First-principles data

## antiperovskite Ca$_3$NSb
RPBE results
mean electron effective mass: 0.18 electron masses

## ZnSiN2 (space group P3m1), +2% biaxial strain in the (0001) plane, other dimensions held
GGA-PBEsol results
mean electron effective mass: 0.21 electron masses

## villiaumite (sodium fluoride), -1% uniaxial strain along [110]
GGA-PBEsol results
mean electron effective mass: 0.56 electron masses

## calcite calcium carbonate, +3% uniaxial strain along [0001], other dimensions held
LDA results
remark: doubtful
mean electron effective mass: 1.79 electron masses